First-principles data

With r²SCAN+rVV10, we obtain for interstitial nickel in rhombohedral bismuth(III) telluride a distance from the Ni atom to its nearest neighbour, Te (charge +2) of 2.52 Å and a distance from the Ni atom to its nearest neighbour, Te (charge +1) of 2.50 Å.